Compound & Space group & Theory & Result \\
\hline
Ag4Sn3Se8 & R-3m & r2SCAN+rVV10 & √⟨u_c²⟩ of Ag at 298 K 0.126 Å; root-mean-square displacement of silver perpendicular to the c axis at 298 K 0.180 Å; √⟨u_c²⟩ of Sn at 298 K 0.146 Å; root-mean-square displacement of tin perpendicular to the c axis at 298 K 0.115 Å; √⟨u_c²⟩ of Se at 298 K 0.133 Å; root-mean-square displacement of selenium perpendicular to the c axis at 298 K 0.124 Å \\
SnGeMoO6 & P4_2nm & r2SCAN and HSE06 & optical permittivity ε_opt 4.77; lattice contribution to the permittivity ε_latt 10.7; refractive index 2.18; birefringence Δn 0.138; optical reflectivity at photon energies below Eg 0.138; electronic polarizability 13.1 Å³ per formula unit \\